Within ωB97M-V//ωB97X-D3(BJ), the gas-phase dissociation Ru(CO)4(NCMe)⁻ (in loosely held pieces) → Ru(CO)4⁻ + MeCN (NCMe: acetonitrile) (remark: not checked against measurements) is found to have a reaction energy for dissociation at 0 K of 0.43 eV.
Within ωB97M-V//ωB97X-D3(BJ), the gas-phase dissociation Si(OMe)(OEt)⁻ → Si(OEt)⁻ + OCH3 (remark: not checked against measurements; more diffuse functions might bind the anion more; the ion is at best metastable) is found to have a reaction energy for dissociation at 0 K of 4.13 eV.
the gas-phase dissociation CF3CF=CHF⁺ → CHF=CF + CF3⁺ (parent molecule: (Z)-1,2,3,3,3-pentafluoropropene) was studied in ωB97M-V//ωB97X-D3(BJ) (remark: not checked against measurements), where its reaction energy for dissociation at 0 K equals 3.27 eV.
the gas-phase dissociation Co(EtCp)H⁺ (rearranged) → Co(EtCp) + H⁺ was studied in ωB97M-V//ωB97X-D3(BJ) (remark: not checked against measurements), where its reaction energy for dissociation at 0 K equals 9.27 eV.
Within ωB97M-V//ωB97X-D3(BJ), the gas-phase dissociation Pt(MeCp)Me3⁻ (rearranged) → PtMe3⁻ + MeCp (remark: not checked against measurements) is found to have a reaction energy for dissociation at 0 K of 1.49 eV.
gas-phase elimination of the OH⁻ anion from RhCl(OH)⁻ to leave RhCl was studied in ωB97M-V//ωB97X-D3(BJ) (remark: not checked against measurements), where its reaction energy for dissociation at 0 K equals 3.83 eV.
the gas-phase dissociation MeNH2⁺ → NHMe + H⁺ (parent molecule: methylamine) was studied in ωB97M-V//ωB97X-D3(BJ) (remark: not checked against measurements), where its reaction energy for dissociation at 0 K equals 8.72 eV.
the gas-phase dissociation EtCOOH⁺ → CH3CHC(O)OH⁺ + H (parent molecule: propionic acid) was studied in ωB97M-V//ωB97X-D3(BJ) (remark: not checked against measurements), where its reaction energy for dissociation at 0 K equals 2.12 eV.
Br atom loss from gas-phase AlHBr2⁻ to give AlHBr⁻ was studied in ωB97M-V//ωB97X-D3(BJ) (remark: not checked against measurements), where its reaction energy for dissociation at 0 K equals 3.54 eV.
the gas-phase dissociation SnH3(OiPr)⁺ → SnH2(OiPr)⁺ + H was studied in ωB97M-V//ωB97X-D3(BJ) (remark: not checked against measurements), where its reaction energy for dissociation at 0 K equals 1.37 eV.
the splitting of Fe(CO)4(NH3)⁺ in vacuum into neutral Fe(CO)4 and the NH3 cation was studied in ωB97M-V//ωB97X-D3(BJ) (remark: not checked against measurements; the double hybrid and the other functionals disagree; far from the other functionals; a ground state's spin is unsure), where its reaction energy for dissociation at 0 K equals 4.59 eV.
Within ωB97M-V//ωB97X-D3(BJ), the gas-phase dissociation TiCl3(NH3)⁺ → TiCl2(NH3) + Cl⁺ (remark: not checked against measurements; unsure, as CCSD(T) disagrees) is found to have a reaction energy for dissociation at 0 K of 9.78 eV.
Within ωB97M-V//ωB97X-D3(BJ), the gas-phase dissociation NbMe3⁺ → NbMe2 + CH3⁺ (remark: not checked against measurements) is found to have a reaction energy for dissociation at 0 K of 6.13 eV.
Within ωB97M-V//ωB97X-D3(BJ), the gas-phase dissociation HfCp2Me2⁻ → HfCpMe2 + Cp⁻ (remark: not checked against measurements; more diffuse functions might bind the anion more; the ion is at best metastable) is found to have a reaction energy for dissociation at 0 K of 2.61 eV.
the gas-phase dissociation Cu(acac)(NH3)⁺ → Cu(NH3) + acac⁺ (rearranged) (acac: acetylacetonato) was studied in ωB97M-V//ωB97X-D3(BJ) (remark: not checked against measurements; the double hybrid and the other functionals disagree), where its reaction energy for dissociation at 0 K equals 5.75 eV.
Within ωB97M-V//ωB97X-D3(BJ), the gas-phase dissociation Ti(tBu)Cl3⁺ → TiCl3⁺ + tBu (remark: not checked against measurements; the ion is at best metastable) is found to have a reaction energy for dissociation at 0 K of 2.47 eV.
the gas-phase dissociation GaH2(OtBu)⁻ → GaH(OtBu) + H⁻ was studied in ωB97M-V//ωB97X-D3(BJ) (remark: not checked against measurements), where its reaction energy for dissociation at 0 K equals 2.79 eV.
Within ωB97M-V//ωB97X-D3(BJ), H atom loss from gas-phase SiH2(NiPr2)⁻ to give SiH(NiPr2)⁻ (remark: not checked against measurements) is found to have a reaction energy for dissociation at 0 K of 3.20 eV.
the gas-phase dissociation AlMe(O2CH)⁺ → Al(O2CH) + CH3⁺ was studied in ωB97M-V//ωB97X-D3(BJ) (remark: not checked against measurements), where its reaction energy for dissociation at 0 K equals 5.28 eV.
the unimolecular decomposition IrI(CO)3⁻ → I⁻ + Ir(CO)3 in vacuum was studied in ωB97M-V//ωB97X-D3(BJ) (remark: not checked against measurements), where its reaction energy for dissociation at 0 K equals 1.75 eV.
Within ωB97M-V//ωB97X-D3(BJ), the unimolecular decomposition SiFBr2⁻ → Br⁻ + SiFBr in vacuum (remark: not checked against measurements) is found to have a reaction energy for dissociation at 0 K of 1.72 eV.
the reaction Cu(N2)⁺(g) → Cu⁺(g) + N2(g) was studied in ωB97M-V//ωB97X-D3(BJ) (remark: not checked against measurements), where its reaction energy for dissociation at 0 K equals 1.00 eV.
Within ωB97M-V//ωB97X-D3(BJ), the gas-phase dissociation AlMe3(C2H4)⁺ → AlMe3⁺ + C2H4 (remark: not checked against measurements) is found to have a reaction energy for dissociation at 0 K of 0.86 eV.
the gas-phase dissociation GaH2(OH2)⁻ (in loosely held pieces) → GaH2⁻ + H2O was studied in ωB97M-V//ωB97X-D3(BJ) (remark: not checked against measurements), where its reaction energy for dissociation at 0 K equals 0.51 eV.
the gas-phase dissociation InMe2(tBu)⁺ → InMe(tBu) + CH3⁺ was studied in ωB97M-V//ωB97X-D3(BJ) (remark: not checked against measurements), where its reaction energy for dissociation at 0 K equals 5.38 eV.
Within ωB97M-V//ωB97X-D3(BJ), the gas-phase dissociation BMe(OH)⁻ → BMe + OH⁻ (remark: not checked against measurements) is found to have a reaction energy for dissociation at 0 K of 3.56 eV.
Within ωB97M-V//ωB97X-D3(BJ), the gas-phase dissociation InMe3(PMe3)⁺ → InMe2(PMe3) + CH3⁺ (remark: not checked against measurements) is found to have a reaction energy for dissociation at 0 K of 5.36 eV.
the gas-phase dissociation In(vinyl)⁻ → In + C2H3⁻ was studied in ωB97M-V//ωB97X-D3(BJ) (remark: not checked against measurements), where its reaction energy for dissociation at 0 K equals 2.09 eV.
Within ωB97M-V//ωB97X-D3(BJ), the gas-phase dissociation WSF2⁻ → WF2⁻ + S (remark: not checked against measurements; a ground state's spin is unsure) is found to have a reaction energy for dissociation at 0 K of 5.87 eV.
the unimolecular decomposition of the free VBr3 cation to Br + VBr2⁺ was studied in ωB97M-V//ωB97X-D3(BJ) (remark: not checked against measurements; unsure, as CCSD(T) disagrees), where its reaction energy for dissociation at 0 K equals 2.46 eV.
the splitting of TaO(NH2)2⁺ in vacuum into neutral TaO(NH2) and the NH2 cation was studied in ωB97M-V//ωB97X-D3(BJ) (remark: not checked against measurements; spin-contaminated), where its reaction energy for dissociation at 0 K equals 8.59 eV.
the gas-phase dissociation CF3CH2CHF2⁻ (rearranged) → CF3CH2 + CHF2⁻ (parent molecule: 1,1,1,3,3-pentafluoropropane) was studied in ωB97M-V//ωB97X-D3(BJ) (remark: not checked against measurements; the ion is at best metastable), where its reaction energy for dissociation at 0 K equals 2.90 eV.